Computed values

1. BeZnSi2P4 [I-4]: PET-MAD-S 1.6 (machine-learned potential) formation energy -0.43 eV atom⁻¹
2. Rb2NaInI4 [P2/m, monoclinic]: HSE06 formation energy -1.35 eV atom⁻¹